## GeSi2Te6 (C2/c)
perturbation theory (r²SCAN) results
electronic permittivity, as AMSET was given it: 10.2

## tetragonal TlLaF4 (P4/mmm)
perturbation theory (r²SCAN) results
electronic permittivity, as AMSET was given it: 2.8

## tetragonal Ga2SbP (I-42d)
perturbation theory (r²SCAN) results
electronic permittivity, as AMSET was given it: 12.2

## orthorhombic InBr2 (indium dibromide) (Pnna)
perturbation theory (r²SCAN) results
electronic permittivity, as AMSET was given it: 4.0

## monoclinic Sr2La2O5 (C2/c), temperature: 600, bands: hse06, carriers: electrons, doping: 19
perturbation theory (r²SCAN) results
electronic permittivity, as AMSET was given it: 3.9

## HgCd7Te8 (F-43m)
perturbation theory (r²SCAN) results
electronic permittivity, as AMSET was given it: 8.1

## rhombohedral BiGeTe3 (R-3), temperature: 600, bands: hse06, carriers: electrons, doping: 19
perturbation theory (r²SCAN) results
electronic permittivity, as AMSET was given it: 14.9

## rhombohedral IrTe6I3 (R-3c), temperature: 600, bands: hse06, carriers: holes, doping: 19
perturbation theory (r²SCAN) results
electronic permittivity, as AMSET was given it: 12.3

## tetragonal K2MgSnTe4 (I-42m)
perturbation theory (r²SCAN) results
electronic permittivity, as AMSET was given it: 6.3

## tetragonal Ag2ZnSiTe4 (I-4), temperature: 600, bands: hse06, carriers: holes, doping: 19
perturbation theory (r²SCAN) results
electronic permittivity, as AMSET was given it: 9.2

## tetragonal AgCd2AlSe4 (I-42m)
perturbation theory (r²SCAN) results
electronic permittivity, as AMSET was given it: 6.3

## orthorhombic InAsSe (Pnma)
perturbation theory (r²SCAN) results
electronic permittivity, as AMSET was given it: 9.5

## Cd5OS4 (I-4m2)
perturbation theory (r²SCAN) results
electronic permittivity, as AMSET was given it: 5.7

## tetragonal MgBeTe2 (I-42d)
perturbation theory (r²SCAN) results
electronic permittivity, as AMSET was given it: 6.0

## Mg2NbN3 (C2/c)
perturbation theory (r²SCAN) results
electronic permittivity, as AMSET was given it: 6.0

## orthorhombic AgZnGaTe3 (C2221), temperature: 600, bands: hse06, carriers: holes, doping: 19
perturbation theory (r²SCAN) results
electronic permittivity, as AMSET was given it: 9.3

## monoclinic CaMg5O6 (C2/m), temperature: 900, bands: hse06, carriers: electrons, doping: 19
perturbation theory (r²SCAN) results
electronic permittivity, as AMSET was given it: 3.2

## tetragonal Zn2TeS (I-42d), temperature: 600, bands: hse06, carriers: electrons, doping: 19
perturbation theory (r²SCAN) results
electronic permittivity, as AMSET was given it: 6.8

## orthorhombic BiAuSe (Pca21)
perturbation theory (r²SCAN) results
electronic permittivity, as AMSET was given it: 19.4

## trigonal CaAg2Te2 (P-3m1)
perturbation theory (r²SCAN) results
electronic permittivity, as AMSET was given it: 8.0

## Sr3Al2P4 (C2/c)
perturbation theory (r²SCAN) results
electronic permittivity, as AMSET was given it: 7.3

## orthorhombic MgAl2GeN4 (Pmn21), temperature: 300, bands: hse06, carriers: holes, doping: 19
perturbation theory (r²SCAN) results
electronic permittivity, as AMSET was given it: 4.4

## cubic CaPo (calcium polonide) (Fm-3m), temperature: 300, bands: hse06, carriers: holes, doping: 19
perturbation theory (r²SCAN) results
electronic permittivity, as AMSET was given it: 6.8

## orthorhombic Li2MgSiS4 (Pmn21)
perturbation theory (r²SCAN) results
electronic permittivity, as AMSET was given it: 3.9